r2SCAN run on C at the symmetric Σ7 [-111] tilt grain boundary on the (321) plane in bcc Mo, lowest-energy interstitial site, one solute atom per 0.93 nm² (remark: this method missed its lab check) finished: segregation energy relative to an interstitial site in bulk Mo (negative = favorable segregation) = -1.85 eV